Crystal, System, Method, Remark, Fermi level above the conduction band edge [eV]
heavily Sb-doped Si3Ge (P-4m2) with 2.08% substitution on the Si sublattice (7.5×10²⁰ cm⁻³), "ordered alloy, periodic array of neutral dopants, site beside 2 Si and 2 Ge, at the undoped r2SCAN lattice, site symmetry mm2, no spin-orbit coupling", DFT (r2SCAN), "not checked against measurements; another form is close in energy, and other methods may prefer it; the sampled k-points may miss some valleys", 0.392